Calculated properties

Q: What does vdW-DF-cx give for SnHg2STe2 (space group P3m1)?
A: The E_form is -0.24 eV per atom.

Task: estimate the PBEsol result for hexagonal PbGeTeO6 (space group P-6c2).
Answer: E_form -1.42 eV per atom

Q: What does r2SCAN give for monoclinic Pt2Ni (space group C2/m)?
A: The E_form is -0.09 eV per atom.

Q: What does LDA give for Ga2AlB2As5 (space group P1) (remark: doubtful: it includes the strain energy of another functional's geometry)?
A: The E_form is -0.09 eV per atom.

Q: What does PBEsol give for trigonal ScAl6BAs8 (space group P3m1)?
A: The E_form is -0.32 eV per atom.

Q: What does r2SCAN give for orthorhombic CaCePd2As2 (space group Pmma) (remark: doubtful: it includes the strain energy of another functional's geometry)?
A: The E_form is -1.20 eV per atom.

Task: estimate the r2SCAN result for tetragonal Ta4AlPb (space group I422).
Answer: E_form 0.27 eV per atom

Task: estimate the RPA@r2SCAN result for tetragonal Mo2Al3 (space group I4/mmm).
Answer: E_form -0.09 eV per atom